Computed values

Calculations on ZrAgZn14 (space group Amm2) with r²SCAN yield an imaginary part of the dielectric constant due to interband transitions at 3 eV of 17 and an imaginary part of the dielectric constant due to interband transitions at 5 eV of 3.5.